Calculated properties

Crystal & Case & Functional & Mayer bond order of the longer additional H-Al bond between the two reactants & sum of Hirshfeld charges on the atoms of the first reactant [e] & Excess of spin-up over spin-down electrons on the first reactant's atoms \\
\hline
pre-reaction complex of the gas-phase ligand exchange WH3Cl2 + AlH3 → WH4Cl + AlH2Cl & doublet & ωB97X-D3(BJ) & 0.15 & -0.01 & 0.97 \\